Compound & Symmetry & System & Functional & Resistivity from phonons at 300 K (in the basal plane) [μΩ cm] & Resistivity from phonons at 300 K (along c) [μΩ cm] & Electron-phonon coupling constant λ & Electrons' mean free path at 300 K [nm] \\
\hline
Ti$_{2}$CN & P6$_{3}$/mmc, No. 194 & - & r2SCAN & 28.27 & 31.74 & 0.579 & 4.038 \\
HfZrIn & I4mm, No. 107 & - & r2SCAN & 38.54 & 64.97 & 0.762 & 2.798 \\
BaInGe & P3m1, No. 156 & - & r2SCAN & 79.23 & 108.3 & 0.830 & 3.185 \\
BaYZn$_{2}$Ge$_{2}$ & P$\bar{3}$m1, No. 164 & keeping the BaCaZn$_{2}$Ge$_{2}$ lattice & PBEsol & 62.77 & 322.2 & 0.714 & 2.460 \\